Simulation summary

According to PBE+D4, tetragonal Rb₂NaBiF₆ [P4/mmm] (on the lattice of Cs2NaBiF6) has a computed band gap Eg of 3.3 eV.

According to PBEsol, rhombohedral ordered In₁.₅Ga₀.₅O₃ [R3] has a V/N of 12 Å^3/atom.

At the PBE level, TiV3O8 [Pmmm] shows a net magnetization of 0.2 Bohr magnetons per atom.

At the SevenNet-l3i5 (machine-learned potential) level, tetragonal ScSiGeNbO₈ [I-4m2] shows a V/N of 11 Å^3/atom.

At the PBEsol level, orthorhombic CoPt₃Si₈ [Cmmm] (remark: doubtful: it includes the strain energy of another functional's geometry) shows an enthalpy of formation of -0.5 eV per atom.

At the WC level, trigonal CoNiAl [P3m1] shows a density of electronic states g(E) within roughly 0.2 eV on either side of the Fermi level of 1.071 states/eV per atom, a mean Fermi velocity ⟨vF⟩ of 2.144 10⁵ m/s, a spin polarization around the Fermi energy of -36.98 % and a max. atomic spin moment ms of 1.214 Bohr magnetons.

According to rVV10, trigonal ordered ReS₀.₅SeTe₀.₅ [P3m1] has an enthalpy of formation of 0.0 eV per atom.

At the PBE+U level, orthorhombic EuInAl₃ [Imma] shows a max. atomic spin moment ms of 6.700 Bohr magnetons.

According to PBEsol, In2AlGaN4 [Cm] (+1% biaxial strain in the (100) plane) has a unit cell dimension a of 12.21 Å, a cell parameter along the b axis of 3.359 Å, a c lattice constant of 5.865 Å, a crystal density of 5.996 g cm⁻³, an average nearest-neighbour interatomic distance of 1.984 Å and a distance from gallium to the closest atom in its first coordination shell of 1.974 Å.

At the LDA level, rhombohedral MnGeO₃ [R3c] (-3.6% biaxial strain in the (0001) plane) shows a net magnetization of 0.0 Bohr magnetons per atom.

At the PBE0 level, Ga4Sb3Bi [Cc] (remark: doubtful: it includes the strain energy of another functional's geometry) shows a total energy with respect to the Pm-ordered phase of -3.896 meV per atom.

According to PBE, tetragonal La₂CoO₄ [I4/mmm] has a net magnetization of 0.3 Bohr magnetons per atom.